Formula & Case & Functional & Remark & Result \\
\hline
amorphous indium-gallium oxide (3:1 In:Ga) & metal with the most spin at an O vacancy (charge +1) & LAK on r2SCAN geometries & not checked against measurements; a learned potential made the glass; the isotropic part lacks core polarization; such forms are almost never the stable ones; some sites may ionize in a larger cell & ⟨A$_{iso}$(⁶⁹Ga)⟩ over 10 sites where that is Ga 1669 MHz; isotropic ⁶⁹Ga hyperfine coupling, lowest of 10 sites where that is Ga 1025 MHz; highest isotropic hyperfine constant a$_{iso}$ for ⁶⁹Ga of 10 sites where that is Ga 2392 MHz; scatter (1σ) of the isotropic ⁶⁹Ga hyperfine coupling over 10 sites where that is Ga 448 MHz \\
amorphous indium-zinc oxide (5:1 In:Zn) & In atom (with a share of the trapped electrons; neighbours O at 2.14, 2.18, 2.23, 2.32 and 2.45 Å; nearest metal In at 3.03 Å; 2.69 Å from the defect) at interstitial H (charge -1; as a hydroxyl; nearest metals In at 2.6 Å, In at 2.7 Å, In at 2.7 Å, In at 3.0 Å and In at 3.1 Å) & LAK ΔSCF on r2SCAN geometries & not checked against measurements; a learned potential made the glass; it may ionize in a larger cell; metals trap two of the electrons, and in HSE06 such forms are almost never as stable as charge +1; includes a lasting rearrangement of the glass; without the cell's charged background, about 0.2 eV higher per unit of positive charge & In 3d binding energy relative to the average for indium in the defect-free film -0.61 eV \\
loss of H⁺ from the neutral complex [Ta(H$_3$SiO$_4$)$_2$(OH)$_3$(H$_2$O)] to give [Ta(H$_3$SiO$_4$)$_2$(OH)$_4$]⁻ in water & ligand, in any protonation state: silicate & ωB97M-V/SMD//B3LYP-D4 with 12 explicit outer waters & this method missed its lab check; the method's mean absolute error on like measurements is 1.6 log units & negative base-10 logarithm of the acid dissociation constant at 25 °C 1.8; standard reaction free energy ΔG° at 25 °C 10.0 kJ mol⁻¹ \\
polar orthorhombic (Pca21) HfO2 with Sr on 6.25% of the cation sites and Mo on 6.25% of the cation sites & stress-free, one quasi-random Hf28Sr2Mo2O64 cell, uniform polarization reversal with oxygen crossing the cation planes, through Pbcm & r2SCAN+rVV10 & this method missed its lab check; real films switch at far lower fields & ideal coercive field from the steepest point of the switching energy profile, forward 17.0 MV/cm; intrinsic E$_c$ from the steepest slope of the path (backward) 16.1 MV/cm \\